First-principles data

## hexagonal PbAgLa (space group P-62m)
r2SCAN results
total magnetic moment per atom: 0.0 μ_B/atom

## tetragonal Sr₂BaSiO₅ (space group I4/mcm)
r2SCAN results
STH binding energy: 0.51 eV
self-trapped hole level depth: 1.59 eV